Task: estimate the rSCAN result for Fe9 Mn1 N3 Ti2 (P-3m1, no. 164) (remark: doubtful: it includes the strain energy of another functional's geometry).
Answer: ΔH_mix relative to MnFe3N (Pm-3m) and TiFe3N (Pm-3m) 26.52 meV per atom